First-principles data

Compound & System & Method & Remark & Result \\
\hline
layered hexagonal polymorph of Al0.67Sc0.33N (kept unbuckled) containing 2.08% silicon in its cation sublattice and 2.08% carbon in its anion sublattice & zero pressure, one Al31Sc16SiCN47 SQS & GGA-PBEsol & not checked against measurements & a 3.429 Å; unit-cell dimension along the c axis 4.286 Å \\
layered hexagonal AlN co-doped with 25 cat% Be and 25 cat% Ge, held flat & zero pressure, one Al24Be12Ge12N48 SQS & r²SCAN+rVV10 & not checked against measurements & a 3.172 Å; unit-cell dimension along the c axis 4.400 Å \\
Ca5Zr4O13 (Ruddlesden-Popper) & SG Cmc21, stress = 0, ideal RP axes a ≤ b & LDA & this method missed its lab check & lattice constant a 3.973 Å; unit-cell dimension b 3.973 Å; length of lattice vector c 35.284 Å; volume per f.u. 278.29 Å^3 \\
Pca2₁ Hf0.5Zr0.5O2 with Sr on 6.25% and W on 6.25% of the cation sites & zero pressure, one Hf14Zr14Sr2W2O64 SQS & HSE & not checked against measurements & a 5.282 Å; cell length b 5.077 Å; unit-cell dimension along the c axis 5.104 Å \\